When Au on Si's site in 3C-SiC (F-43m) (3C polytype, charge -1, spin 1, about C3v symmetry, nucleus: C with 3 Si at 1.83 to 1.85 Å and 1 Au at 2.14 Å, 2.14 Å from the atom with the most spin, mean of 3 alike) is calculated with r2SCAN on HSE06 geometries (remark: the ground state is unsure), the spin density integrated over the atom's Voronoi cell is 0.318 electrons.
When the complex formed by a silicon antisite on the hafnium site and a silicon antisite on the hafnium site (Si_Hf–Si_Hf) in zircon-type HfSiO4 (charge +1, spin 1/2, about C1 symmetry, nucleus: Hf with 8 O at 2.07 to 2.30 Å, 4.23 Å from the atom with the most spin) is calculated with DD-PBE0 on HSE06 geometries, the spin density integrated over the atom's Voronoi cell is 0.000 electrons.
We ran DD-PBE0 on HSE06 geometries on the complex formed by yttrium incorporated on the hafnium sublattice and silicon incorporated on the hafnium sublattice (Y_Hf–Si_Hf) in monoclinic HfO2 (charge 0, spin 1/2, about C1 symmetry, nucleus: Hf with 7 O at 2.01 to 2.27 Å, 2.12 Å from the atom with the most spin) (remark: a lower, rearranged state exists) and found that its spin density integrated over the atom's Voronoi cell is -0.015 electrons.
When the complex formed by nitrogen incorporated on the oxygen sublattice and hafnium incorporated on the zirconium sublattice (N_O–Hf_Zr) in monoclinic ZrO2 (charge +2, spin 1/2, on the O site with 3 Zr at a mean 2.09 Å, about C1 symmetry, nucleus: Hf with 6 O at 2.06 to 2.25 Å and 1 N at 2.24 Å, part of the defect, 2.24 Å from the atom with the most spin) is calculated with r2SCAN on HSE06 geometries, the spin density integrated over the atom's Voronoi cell is -0.006 electrons.
When rhodium incorporated on the tin sublattice (Rh_Sn) in rutile SnO2 (P42/mnm) (charge +1, spin 1, about D2h symmetry, nucleus: Sn with 6 O at 2.05 to 2.10 Å, 3.2 Å from the atom with the most spin, mean of 2 alike) is calculated with DFT-HSE06, the spin density integrated over the atom's Voronoi cell is -0.003 electrons, the s-orbital spin population in the atom's PAW sphere is -0.002 electrons, the site-projected net spin of p character (PAW sphere) is -0.002 electrons and the d-orbital spin population in the atom's PAW sphere is -0.001 electrons.
When the complex formed by a substitutional selenium atom and a substitutional sulfur atom (Se_Si–S_Si) in diamond cubic Si (charge +1, spin 1/2, about C3v symmetry, nucleus: Si with 4 Si at 2.35 to 2.37 Å, 5.9 Å from the atom with the most spin, mean of 6 alike) is calculated with DFT-HSE06 (remark: probably depends on the cell's size; sensitive to the k-mesh), the spin density integrated over the atom's Voronoi cell is 0.007 electrons, the s-orbital spin population in the atom's PAW sphere is 0.001 electrons and the site-projected net spin of p character (PAW sphere) is 0.001 electrons.
When F on O's site next to Ta on Hf's site in HfZrO4 (Pc) (polar orthorhombic phase, Hf and Zr in alternate (001) planes, charge -1, spin 1/2, on the O site with 2 Hf and 2 Zr at a mean 2.19 Å, about C1 symmetry, nucleus: Hf with 7 O at 2.09 to 2.29 Å, 3.32 Å from the atom with the most spin) is calculated with PBEsol on HSE06 geometries (remark: this charge is never the stable one), the spin density integrated over the atom's Voronoi cell is 0.041 electrons.
We ran r2SCAN on HSE06 geometries on the complex formed by a phosphorus antisite on the indium site and nitrogen incorporated on the phosphorus sublattice (P_In–N_P) in zinc-blende InP (F-43m) (charge +1, spin 1/2, about C3v symmetry, nucleus: P with 4 In at 2.55 to 2.56 Å, 3.71 Å from the atom with the most spin, mean of 3 alike) (remark: this charge is never the stable one) and found that its spin density integrated over the atom's Voronoi cell is 0.024 electrons.
We ran PBEsol on HSE06 geometries on F on O's site next to Si on La's site in hexagonal La2O3 (P-3m1) (charge +1, spin 1/2, on the O site with 6 La at a mean 2.73 Å, about C1 symmetry, nucleus: La with 7 O at 2.40 to 2.86 Å, 3.8 Å from the atom with the most spin) (remark: this charge is never the stable one; the cell is far too small for this state) and found that its spin density integrated over the atom's Voronoi cell is 0.119 electrons.
We ran PBEsol on HSE06 geometries on iron incorporated on the silicon sublattice (Fe_Si) in zinc-blende Si0.5Ge0.5 (an ordered alloy, charge -1, spin 5/2, about Td symmetry, nucleus: Si with 4 Ge at 2.39 to 2.40 Å, 3.93 Å from the atom with the most spin, mean of 12 alike) (remark: the ground state is unsure) and found that its spin density integrated over the atom's Voronoi cell is 0.037 electrons.
When the complex formed by zirconium incorporated on the gallium sublattice and lithium incorporated on the gallium sublattice (Zr_Ga–Li_Ga) in beta-Ga2O3 (C2/m) (charge 0, spin 1/2, on the Ga site with 4 O at a mean 1.84 Å and the Ga site with 6 O at a mean 2.00 Å, about C1 symmetry, nucleus: Ga with 4 O at 1.83 to 1.86 Å, 3.28 Å from the atom with the most spin) is calculated with r2SCAN on HSE06 geometries, the spin density integrated over the atom's Voronoi cell is -0.002 electrons.
We ran r2SCAN on HSE06 geometries on the complex formed by titanium incorporated on the aluminum sublattice and silicon incorporated on the aluminum sublattice (Ti_Al–Si_Al) in 2H-AlN (charge +1, spin 1/2, about C1 symmetry, nucleus: Si with 4 N at 1.75 to 1.78 Å, part of the defect, 3.19 Å from the atom with the most spin) and found that its spin density integrated over the atom's Voronoi cell is 0.009 electrons.